First-principles data

gas-phase dissociative ionization e⁻ + TiCpH → TiH + Cp⁺ + 2 e⁻ by r²SCAN-D4//ωB97X-D3(BJ) (remark: not checked against measurements) -> thermochemical onset at 0 K 12.36 eV
iridium in Fm-3m, No. 225, Al-H pair (Al on Ir's site and interstitial H), 1.83 Å pair in a 108-site cell, 3 host atoms common to both first shells, H–Ir coordination number 3 by RPBE on rescaled r²SCAN geometries (remark: not checked against measurements) -> binding energy (positive for attraction) -0.084 eV
lone silver (Ag) atom on free-standing pristine graphene, lattice stretched 6% in both in-plane directions, at the relaxed adatom position by r²SCAN+rVV10 -> Bader charge of Ag 0.11 e, r<sub>min</sub>(Ag–C) 2.44 Å
H adatom on Ru(0001) already carrying 2.5 CN species/nm², surface cell area 1.59 nm² by optB88-vdW//rev-vdW-DF2 (remark: the same calculation in rev-vdW-DF2 missed its lab check on clean surfaces; the clean surface's cell may differ in width) -> adsorption energy relative to that on the clean surface (positive = destabilized) 0.04 eV
Σ41 (443)[1-10] symmetric tilt grain boundary in fcc Cu by r2SCAN (remark: a lower structure may exist; may depend on the cell's size) -> minimum Cu-Cu distance 2.36 Å
reaction SiH<sub>2</sub>I<sub>2</sub>(g) + e⁻ → SiH<sub>2</sub>I⁺(g) + I(g) + 2e⁻ by CCSD(T)//ωB97X-D3(BJ) (remark: not checked against measurements) -> thermochemical onset at 0 K 10.62 eV
magnesium monoxide, Pt<sub>Mg</sub>, defects of charge +2 at 1 × 10²⁰ cm⁻³, no scattering by free electrons or holes by r²SCAN + T-matrix and Boltzmann transport (remark: this method missed its lab check on dopants that give free carriers; the defect's scattering is probably a little low) -> LTC at room temperature with the defect modelled solely by changes in interatomic force constants 48.2 W m-1 K-1
α-quartz silicon(IV) oxide, Y<sub>Si</sub>, charge +1, spin 1, about C1 symmetry, nucleus: Y with 7 O at 1.99 to 2.74 Å, part of the defect, 3.24 Å from the atom with the most spin by r²SCAN on HSE06 geometries (remark: a lower, rearranged state exists; the isotropic part lacks core polarization) -> isotropic hyperfine constant a of yttrium-89 3.39 MHz, anisotropic ⁸⁹Y hyperfine parameter b (A∥ = a + 2b) -0.09 MHz